Simulation summary

crystal; case; method; remark; core-level Ni 2p3/2 binding energy (from the Fermi level, calibrated to one measured line) [eV]; core-level Ni 2p3/2 binding-energy shift (relative to the substrate's own line) [eV]
clean (110)-oriented NiAl surface; "surface Ni atom (bonded to 6 Al and 4 Ni, and to Si and I of the adsorbate; 0.1 Å above the adsorbate-free surface's top heavy atom) beside reacted SiI4 (split into Si (on Al and Ni) and 4 × I (on Al and Ni)), θ = 1.08 nm⁻²"; RPBE ΔSCF on r2SCAN+rVV10 geometries; "its lab check passed, but had no case like this; other products may be lower"; 852.84; -0.04